Computed values

monoclinic Sr2LaAlO5(101) slab (P2_1/c) by r2SCAN meta-GGA → ionization potential 4.98 eV
hexagonal CdIn(11-20) slab (P6_3/mmc) by r2SCAN+rVV10 → vacuum work function 3.92 eV
tetragonal NaF2 (I4/mmm) by r2SCAN meta-GGA → crystallographic density Dx 2.77 g/cm³, decomposition energy (negative if stable) 49 meV/atom, cohesive energy of the solid 2.88 eV per atom
trigonal ZnB4N4 (P-3m1) by r2SCAN+rVV10 → crystallographic density Dx 2.98 g/cm³, decomposition energy (negative if stable) 42 meV/atom, cohesive energy of the solid 6.33 eV per atom, DOS at EF 0.04 per eV per atom
ZnAl2Te4 (Pc) by HSE06 hybrid DFT → theoretical VBM–CBM gap 2.52 eV
Li2NiSnO4 (P2/m), temperature: 300, grain: 20, mass of: Li, mass: 1.0 by Boltzmann equation in r2SCAN, with Li's mass set to 1 (remark: without scattering by spins) → phonon thermal conductivity along the b axis at T = 300 K from r²SCAN Boltzmann transport calculations with the mass of one atomic species modified 9.27 W m⁻¹ K⁻¹, c-axis lattice thermal conductivity at 300 K from the Boltzmann transport equation in r2SCAN with the atomic mass of one element altered 3.69 W m⁻¹ K⁻¹, mean phonon thermal conductivity κph for 20 nm grains at 300 K from the Boltzmann transport equation with r2SCAN force constants and an altered mass for one atomic species 3.66 W m⁻¹ K⁻¹
Au3In2Ga (Cmcm) by r2SCAN meta-GGA → theoretical VBM–CBM gap 0.00 eV
orthorhombic Ga6O3N4(130) slab (Imm2) by r2SCAN meta-GGA → surface energy γ 1.51 J/m2
hexagonal Ca2PtInGaAs3(11-20) slab (P-6m2) by r2SCAN+rVV10 → vacuum work function 4.25 eV
trigonal SrMg2P2 (P-3m1), temperature: 300 by r2SCAN meta-GGA → r2SCAN BTE lattice thermal conductivity along c at 300 K 6.36 W m⁻¹ K⁻¹
tetragonal CsCuO (I4/mmm), temperature: 300 by Boltzmann equation in the hybrid HSE06 → average lattice thermal conductivity at 300 K (HSE06) 0.84 W m⁻¹ K⁻¹, lattice thermal conductivity along the least conductive direction at 300 K (BTE, HSE06) 0.83 W m⁻¹ K⁻¹, ratio of largest to smallest principal lattice thermal conductivity at 300 K from the phonon Boltzmann equation at the HSE06 level 1.05, mean relative phonon linewidth at 300 K (BTE, HSE06) 4.75 %, HSE06 BTE fraction of phonon thermal conductivity arising from intermode tunneling at 300 K 17.61 %
orthorhombic LiGaSb2(012) slab (Pca2_1) by r2SCAN+rVV10 → surface energy γ 0.47 J/m2